Simulation summary

α-quartz SiO2 in P3221, P on Si's site next to interstitial H, charge -1, spin 1/2, about C1 symmetry, nucleus: O with 1 Si at 1.59 Å and 1 P at 1.77 Å, 1.77 Å from the atom with the most spin
functional: DD-PBE0 on HSE06 geometries
remark: this charge is never the stable one
isotropic ¹⁷O HFCC: -92.8 MHz
electron–nuclear dipolar coupling constant T for ¹⁷O (A∥ = A_iso + 2T): -14.8 MHz
¹⁷O NQCC: -6.89 MHz
∫(ρ↑ − ρ↓) dV over the atom's Voronoi cell: 0.100 electrons

monoclinic HfO₂, O vacancy paired with a Ti-for-Hf substitution, charge -2, spin 1, on the O site with 4 Hf at a mean 2.20 Å, about C1 symmetry, nucleus: O with 2 Hf at 1.98 to 2.04 Å and 1 Ti at 2.17 Å, 2.17 Å from the atom with the most spin
functional: r2SCAN on HSE06 geometries
remark: in a test radical the isotropic part was over 25% off the all-electron value
isotropic ¹⁷O HFCC: 0.45 MHz
electron–nuclear dipolar coupling constant T for ¹⁷O (A∥ = A_iso + 2T): -0.65 MHz